Cr2PbBaO8 in I-4
functional: WC
remark: doubtful: it includes the strain energy of another functional's geometry
heat of formation: -2.11 eV atom⁻¹

FeUBa3Se6 in R-3c, In_Fe center, 1 in every 4 substituted
functional: DFT-LDA
remark: not the ground state
density of states N(E) averaged over approximately EF ± 0.4 eV: 0.956 states/eV per atom
near-EF spin polarization: 49.52 %
net μ_spin per cell: 16.56 Bohr magnetons
maximum site-projected spin moment: 2.819 Bohr magnetons

ordered CuGaS1.5Te0.5 in C2, As_S center (site 1 of 2), 1 in every 12 substituted
functional: HSE06 hybrid DFT
remark: doubtful
calculated largest energy gap near the Fermi level: 0.834 eV
net μ_spin per cell: 1 Bohr magnetons

InCu6O8 in I4/mmm, S_O center, 1 in every 16 substituted
functional: HSE06 hybrid DFT
density of states N(E) averaged over approximately EF ± 0.4 eV: 0.321 states/eV per atom

GeSi7 in P1
functional: revTPSS
calculated largest energy gap near the Fermi level: 0.506 eV
calculated gap between the highest occupied and lowest unoccupied levels: 0.506 eV

CdRb2Cl2Br2 in I4/mmm
functional: r2SCAN meta-GGA
V/N: 33.4 A^3/atom

Pt7PdW2Mo2 in Pmm2
functional: r2SCAN meta-GGA
V/N: 15.1 A^3/atom

Sb10Se3 in R-3m, Br substituting for Se (6-fold site), 1 in 12
functional: PET-OMAD-S (machine-learned potential)
remark: doubtful: it includes the strain energy of another functional's geometry
ΔE_sub: 0.26 eV

In3Rh2La2(100) slab in C2/m, film thickness 14.1 Å
functional: r2SCAN meta-GGA
average nearest-neighbor distance ⟨dNN⟩: 2.672 Å
film thickness t from the outermost nuclear positions: 12.47 Å
minimum interatomic distance: 2.481 Å

ZnCo3C in Pm-3m
functional: r2SCAN meta-GGA
density of states N(E) averaged over approximately EF ± 0.4 eV: 0.820 states/eV per atom
near-EF spin polarization: -62.78 %
maximum site-projected spin moment: 1.308 Bohr magnetons

Ag2SeO4(001) slab in Fddd, film thickness 6.3 Å
functional: r2SCAN+D3(BJ)
VBM depth below vacuum: 6.89 eV

NbRb2Br2I4 in C2/m
functional: r2SCAN meta-GGA
heat of formation: -1.37 eV atom⁻¹

ordered Sn0.25Ge0.75Se0.75Te0.25 in R3m
functional: HSE06 hybrid DFT
heat of formation: -0.19 eV atom⁻¹

Cd2AgBSe4 in I-4
functional: GGA-PBEsol
me*: 0.07 m₀

VRb2F2Cl4 in C2/m
functional: GGA-PBEsol
Debye temperature from elastic constants: 164.0 K

Zr3Sc2C4(001) slab in C2/m, film thickness 14.1 Å
functional: vdW-DF2
vacuum work function: 2.06 eV

ordered Mg0.25Cd0.25Hg0.5Te in R3m, Zn_Cd center, 1 in every 4 substituted
functional: HSE06 hybrid DFT
remark: doubtful: it includes the strain energy of another functional's geometry
ΔE_sub: 0.03 eV

Al3GaBAs5 in Imm2
functional: GGA-PBEsol
lowest zone-center optical phonon frequency (negative if imaginary): 61.03 cm-1

Cd4S3Te in P-4m2, neutral Te vacancy, 32-atom cell, from the pure elements
functional: SG4
energy of formation: 2.26 eV

NaPoSe2(101) slab in I41/amd, film thickness 5.3 Å
functional: HSE06 hybrid DFT
remark: doubtful
vacuum work function: 4.61 eV

Cu2YO4 in C2/c, Ag_Cu center, 1 in every 8 substituted
functional: GGA-PBEsol
remark: doubtful: it relaxed to a cell whose proportions differ from the given one's by over 8%
ΔE_sub: 1.30 eV

NbMo3Fe8 in P3m1, Ni substituting for Fe (site 4 of 4), 1 in 24
functional: HISS
density of states N(E) averaged over approximately EF ± 0.4 eV: 0.370 states/eV per atom
near-EF spin polarization: 17.86 %
net μ_spin per cell: 66.89 Bohr magnetons
maximum site-projected spin moment: 3.090 Bohr magnetons

Ni4ScMg in F-43m, Sc_Mg^{0} center, pure-element reservoirs, 24-atom supercell
functional: MS1
remark: doubtful: it includes the strain energy of another functional's geometry
energy of formation: -0.56 eV

AuPd3Fe(001) slab in C2/c, film thickness 4.5 Å
functional: r2SCAN meta-GGA
vacuum work function: 5.05 eV

ZnPtTi4, slab model of the (101) surface, t ≈ 9 Å, outermost Ti atoms replaced with Hf
functional: GGA-PBEsol
average nearest-neighbor distance ⟨dNN⟩: 2.694 Å
thickness excluding van der Waals radii: 7.902 Å
separation between a replacement atom and the closest atom in the rest of the thin film: 2.683 Å

TlRuOCl4 in C2/m
functional: r2SCAN+rVV10
density of states N(E) averaged over approximately EF ± 0.2 eV: 0.353 states/eV per atom

Ag2AuGeSe4 in I-4, Sb_Ag center (site 2 of 2), 1 in every 8 substituted
functional: PET-OMat-S (machine-learned potential)
ΔE_sub: -0.13 eV

Pd5Ti3 in P4/mmm, Pb_Ti center (next to 10 Pd and 4 Ti), 1 in every 12 substituted
functional: BEEF-vdW
density of states N(E) averaged over approximately EF ± 0.4 eV: 0.854 states/eV per atom

ordered W0.5Mo0.5S1.5Se0.5 in Pmc21, two-dimensional structure, thickness of 3 layers
functional: optB88-vdW
remark: doubtful
E_vac − E_CBM: 5.09 eV

Nb3CN2 in R32
functional: r2SCAN meta-GGA
lattice parameter a: 5.221 Å
c-axis lattice parameter: 16.48 Å

CoMo4Ta5(110) slab in P4/mmm, film thickness 9.0 Å
functional: vdW-DF3-opt1
remark: doubtful: it includes the strain energy of another functional's geometry
surface energy σ: 2.87 J/m²

Sn3VS6Se2 in P2/m, Ga_Sn center (site 2 of 3), 1 in every 6 substituted
functional: PBEsol+DMFT
max. long-lived d moment (PM state): 0.624 Bohr magnetons
maximum equal-time d-shell moment: 1.838 Bohr magnetons